{"formula": "AuAgSn2", "sg": "P-3m1", "case": "(10-10) surface, 14.9 Å film", "xc": "LDA", "density of states within about 0.2 eV of the Fermi level [states/eV per atom]": 0.415}
{"formula": "MgCdZn2O4", "sg": "P2/m", "xc": "PBEsol", "electron effective mass [electron masses]": 0.19}
{"formula": "CuPt-ordered Ga₂PAs", "xc": "SevenNet-0+D3(BJ) (machine-learned potential)", "formation energy [eV per atom]": -0.36}
{"formula": "TiNbCN", "sg": "R3m", "case": "(11-20) surface, 7.7 Å film", "xc": "PBEsol", "work function [eV]": 3.59}
{"formula": "LiZnP (lithium zinc phosphide)", "case": "(110)-oriented slab, ~8 Å thick, outermost Li replaced by Ag", "xc": "HSE06@PBE", "ionization energy [eV]": 4.91}
{"formula": "SnPb3O4", "sg": "I4mm", "xc": "PBE+D3(BJ)", "bulk modulus [GPa]": 33}
{"formula": "AlGaInP₃", "sg": "Imm2, no. 44", "case": "antimony on the phosphorus site (next to 2 Al and 2 In), 1 in every 15 substituted", "xc": "PBEsol", "lattice constant a [Å]": 3.967, "lattice constant b [Å]": 3.983, "lattice constant c [Å]": 16.95, "mean distance from the doped site to its 4 nearest neighbours [Å]": 2.656, "change in volume per atom [%]": 2.227}
{"formula": "W₂Ta₂Se₅Te₃", "sg": "P3m1, no. 156", "case": "neutral tellurium on the tungsten site (next to 6 Se), supercell size: 36 atoms, reference: pure elements", "xc": "PBE+D3(BJ)", "formation energy [eV]": 3.43}
{"formula": "Ga₂CS", "sg": "Cm, no. 8", "case": "ε_biaxial = +3.6%, strain plane (101̄0) in the ordered-cell basis", "xc": "HSE06@PBE", "computed widest gap near the Fermi level [eV]": 1.696, "computed gap between filled and empty levels [eV]": 1.696}
{"formula": "wolframite-type scandium orthotantalate", "sg": "P2/c, no. 13", "xc": "WC", "remark": "doubtful: it includes the strain energy of another functional's geometry", "formation energy [eV per atom]": -3.26}
{"formula": "(1 0 0) tetragonal molybdenum(IV) oxide surface", "case": "thickness t = 4.7 Å", "xc": "optB88-vdW", "remark": "doubtful: the cells may be in different spin or electronic states, so their differences needn't come from the stated change", "density of states within about 0.2 eV of the Fermi level [states/eV per atom]": 0.752, "spin polarisation near the Fermi level [%]": -17.33, "largest spin moment on one atom [μB]": 0.952}
{"formula": "ScAl2N3", "sg": "P-3m1", "xc": "HSE03", "computed widest gap near the Fermi level [eV]": 2.958, "computed gap between filled and empty levels [eV]": 2.958}
{"formula": "IrRh2Al3", "sg": "C2/m", "xc": "PBE", "remark": "doubtful: it includes the strain energy of another functional's geometry", "formation energy [eV per atom]": -1.03}
{"formula": "Co3NiSi8", "sg": "I4/mmm", "case": "neutral Co interstitial, 24-atom cell, from the pure elements", "xc": "revPBE", "remark": "doubtful: it includes the strain energy of another functional's geometry", "formation energy [eV]": 0.02}
{"formula": "GeSb₂Se₂Te₂", "sg": "R3m, no. 160", "xc": "vdW-DF-C09", "remark": "doubtful: the gap is so narrow that the bands may be crossed or inverted", "computed band gap [eV]": 0.10}
{"formula": "AlIn₂P₂As", "sg": "Cm, no. 8", "xc": "PBE", "mean distance from Al to its 4 nearest neighbours [Å]": 2.454}
{"formula": "Ru₂NbTa", "sg": "P4/mmm, no. 123", "xc": "PBE", "lattice constant a [Å]": 3.054, "lattice constant c [Å]": 6.888, "density [g/cm³]": 12.30, "mean distance to the nearest neighbour [Å]": 2.723, "shortest distance between two atoms [Å]": 2.683}
{"formula": "HfTi2N3", "sg": "Immm", "case": "(001) surface, 9.2 Å film", "xc": "PBE", "remark": "doubtful: it includes the strain energy of another functional's geometry", "surface energy [J/m²]": 2.60}
{"formula": "NaBiS₂ (sodium bismuth disulfide)", "sg": "R3̄m, no. 166", "case": "(112̄0) facet, thickness t = 8.1 Å", "xc": "PBE+D3(BJ)", "ionization energy [eV]": 4.55}
{"formula": "(0 0 1) GeSi₃ surface", "sg": "P2/m, no. 10", "case": "hydrogen-terminated film, 13.5 Å thick", "xc": "HSE06@PBE", "electron affinity [eV]": 3.45}
{"formula": "Rb₅KF₆", "sg": "C2/m, no. 12", "xc": "PBE", "remark": "doubtful", "hole mass (harmonic mean over directions) [m_e]": 2.841}
{"formula": "(101̄1) CuAu₄ surface", "sg": "R3̄m, no. 166", "case": "thickness t = 10.1 Å", "xc": "r²SCAN", "remark": "doubtful: it includes the strain energy of another functional's geometry", "surface energy [J/m²]": 1.11, "measured": "Cu0.2Au0.8 (alloy): mean surface energy 1.14 J/m² (1123 K)"}
{"formula": "(112̄0) SnMgAs₂ surface", "sg": "R3m, no. 160", "case": "thickness t = 8.6 Å", "xc": "PBEsol", "mean distance to the nearest neighbour [Å]": 2.555, "distance between the film's outermost nuclei [Å]": 7.417, "shortest distance between two atoms [Å]": 2.490}
{"formula": "(1 1 0) cubic titanium dihydride surface", "case": "thickness t = 7.8 Å", "xc": "PBEsol", "work function [eV]": 3.22}